1. PbSi9 (I-4, tetragonal), +5.4% shear, axes [110] and [001]: GLLB-SC hole conductivity effective mass (directional harmonic mean) 0.238 m0